Sc6TeSe3(10-3) slab [P21/m]
functional: r²SCAN
surface energy γ: 0.8 J/m2

mullite-type YMn2O5(100) slab
functional: r2SCAN+rVV10
surface energy γ: 1.4 J/m2

CuAgAu2(101) slab [P4/mmm]
functional: r²SCAN
work function: 4.7 eV

Zn3TeS2 [Cc]
functional: r2SCAN+rVV10
density: 4.88 g/cc
signed distance to the hull of all other phases (positive above): 40 meV per atom
cohesive energy Ec: 3.06 eV per atom

Zr2TiN(103) slab [Immm]
functional: the study of adsorption in HSE06+D4 (starting from r2SCAN's structures)
energy of adsorption of CO from the D4-corrected HSE06 hybrid functional: -4.34 eV

W3Ge4(110) slab [I4/mmm]
functional: r²SCAN
work function: 4.4 eV

Nb2CuSi2 [P4/mbm]
functional: r²SCAN
mean atomic volume: 15 Å^3/atom

ZnSbO2Cl [P21/m]
functional: r2SCAN+rVV10
net spin moment: 0.0 μB/atom

hP12-tungsten diboride(10-12) slab [P63/mmc]
functional: RPBE
energy of adsorption of CO (GGA-RPBE): -2.038 eV

Zn2MnGeO6 [R3]
functional: r2SCAN+U
maximum on-site magnetic moment: 2.63 Bohr magnetons
saturation magnetisation μ_0M_s: 0.36 T
E(lowest non-FM order) − E(FM): 1 meV per magnetic atom

calcium metagermanate perovskite [Pnma], interstitial N atom
functional: r2SCAN, against HSE06's band edges
donor ionization energy: 1.78 eV
defect acceptor level above the valence band edge: 3.26 eV
deepest defect level measured from the nearest band edge: 1.78 eV

Sc4PS3 [I4/mmm], face: (1 0 0)
functional: r²SCAN
surface energy of the most stable (100) termination: 0.71 J/m2
work function of the most stable (100) termination: 2.86 eV

BiPdTe [P213], neutral missing Te atom
functional: r2SCAN+rVV10
net moment change per monovacancy (ΔM_vac): 0.00 Bohr magnetons

Ba2NiSi3 [P-62m]
functional: r²SCAN
average energy of a set of vacancies: 1.08 eV

K2(NO2)(NO3) [P1]
functional: r²SCAN
net spin moment: 0.0 μB/atom

Cu8Hg3AuGe4Te8S8 [Cm]
functional: r²SCAN
density: 6.22 g/cc
signed distance to the hull of all other phases (positive above): 88 meV per atom
cohesive energy Ec: 3.11 eV per atom
density of states at the Fermi energy: 0.29 per eV per atom